DFT results

## SnTe2 (space group P63mc)
LDA results
volume: 29.4 Å³ per atom

## scandium palladium silicide (Sc2PdSi2) (space group C2/m), +2.4% uniaxial strain along [001]
PBEsol results
remark: doubtful: the average over energy may be far from the value at the Fermi level itself, and can even change the other way
density of states within about 0.2 eV of the Fermi level: 0.720 states/eV per atom

## F (space group Cmce), at 4 GPa
B3LYP results
calculated smallest direct gap: 6.340 eV

## Mn-Pt-Sn compound MnPtSn (space group F-43m), on the lattice of UPtSn
HSE06 results
calculated band gap: 0.00 eV

## Fe-Sn compound Fe5Sn (space group C2/m), no spin
r2SCAN results
density of states within about 0.2 eV of the Fermi level: 1.482 states/eV per atom
energy relative to the ferromagnetic start: 903.3 meV per Fe atom

## Zr8Co2N (space group C2/m)
PBEsol results
formation energy: -0.54 eV per atom

## Ca-Mn-Al compound CaMnAl6 (space group P4/mmm)
HSE06 results
remark: doubtful
formation energy: -0.09 eV per atom

## Nb2MoGe2 (space group P4/mbm)
rMS-RPBEl results
volume: 16.1 Å³ per atom